First-principles data

I4/mcm AgAuF4(100) on P63mc GaN(11-20) / r2SCAN+rVV10 with HSE06 band edges / Ev(AgAuF4) - Ev(GaN) 0.17 eV / Ec(AgAuF4) - Ec(GaN) -0.73 eV
cubic AlAs(110)/cubic SiGe(110) / r2SCAN+rVV10 with dielectric-dependent hybrid r2SCAN band edges (remark: not checked against measurements) / Ev(AlAs) - Ev(SiGe) -1.08 eV / Ec(AlAs) - Ec(SiGe) 0.15 eV
tetragonal SnO2(101)/rhombohedral Ba3W2O9(11-20) / r2SCAN+rVV10 with HSE06 band edges / Ev(SnO2) - Ev(Ba3W2O9) -0.45 eV / Ec(SnO2) - Ec(Ba3W2O9) -2.52 eV